## (11-20) CsHNaP surface (P3m1), 5.1 Å film
r2SCAN+D3(BJ) results
EA: 1.23 eV

## Rb2PBr5, (100) film, about 12 Å thick (on the ordered crystal's own axes), with I for the outermost Br
HLE17 results
EA: 4.73 eV

## (101) tetragonal scheelite BiO4V surface (I41/a), 9.3 Å film
r2SCAN+D3(BJ)-ATM results
EA: 3.49 eV

## Cu2ZrS3 (C2/m), (110) surface, 10.9 Å film
HISS results
EA: 4.34 eV

## MgSiPAs (Cc), (010) surface, 8.3 Å film
PBEsol results
EA: 4.34 eV

## (11-20) ordered In0.25Al0.75P0.5Sb0.5 surface (P3m1), 6.3 Å film
SCAN+rVV10 results
EA: 4.50 eV

## (001) BeBr3Tl surface (C2/m), 5.4 Å film
HSE06 results
EA: 2.53 eV

## (010) Cu2O5Sr3 surface (Immm), 7.8 Å film
vdW-DF-cx results
EA: 3.48 eV

## (100) Cs4O4Rh surface (I4/m), 17.2 Å film
WC results
remark: not the ground state
EA: 0.74 eV

## Sn2Ge3C (P3m1), (11-20) surface, 7.9 Å film
r2SCAN results
EA: 4.34 eV

## (100) BLiMgN2 surface (I-4m2), 15.1 Å film
r2SCAN results
EA: 2.03 eV

## RbKCl2 (Fm-3m), (110) surface, 5.4 Å film
OFR2 results
EA: 1.02 eV

## Pb5STe4 (C2/m), (110) surface, 8.5 Å film
LDA results
EA: 3.98 eV

## (100) Cs3FH2 surface (I4/mmm), 6.5 Å film
r2SCAN results
EA: 0.64 eV

## ordered Hf0.5Zr0.5S1.5Se0.5 (C2/m), freestanding sheet, 2 layers
HSE06+D3 results
EA: 5.06 eV

## (010) ordered In0.4Al0.6As surface (Cm), 6.2 Å film
r2SCAN results
EA: 4.73 eV

## CsRb4Br5 (Immm), (010) surface, 10.4 Å film
HSE12s results
EA: 1.29 eV

## S2SnZn (Cm), freestanding sheet, 2 layers
MS-PBEl results
remark: doubtful
EA: 3.95 eV

## (010) Cu2HfS3 surface (P21/m), 9.1 Å film
r2SCAN+D3(BJ) results
EA: 4.72 eV

## (11-20) ordered In0.25Al0.75P0.25As0.75 surface (R3m), 6.1 Å film
HSE06 results
EA: 4.74 eV

## (010) O3RbV surface (Pbcm), 22.6 Å film
PBEsol results
EA: 3.44 eV

## (100) Ag3AsS4 surface (Pmn21), 11.6 Å film
PBEsol results
EA: 4.73 eV

## NaLi4NBr2 (R-3m), (11-20) surface, 7.6 Å film
LDA results
EA: 2.58 eV

## (110) Ge2Se2SnTe surface (Cmc21), 11.4 Å film
vdW-DF2 results
EA: 3.94 eV